{"formula": "2D SiGeTe2 (SnS prototype), top Si+Te, bottom Ge+Te", "case": "uniform ferroelectric switching at fixed lattice constants, s = path length over every atom", "xc": "r²SCAN+rVV10", "remark": "not checked against measurements; the gap closes away from the polar form, so it's sensitive to the k-mesh; the gap closes, so it's sensitive to the k-mesh", "E_rel at s = 0.08 Å (reference: s = 0) [meV per 4-atom cell]": 11.9, "E_rel at s = 0.17 Å (reference: s = 0) [meV per 4-atom cell]": 43.2, "E_rel at s = 0.26 Å (reference: s = 0) [meV per 4-atom cell]": 75.2, "E_rel at s = 0.37 Å (reference: s = 0) [meV per 4-atom cell]": 99.6, "E_rel at s = 0.46 Å (reference: s = 0) [meV per 4-atom cell]": 105.0}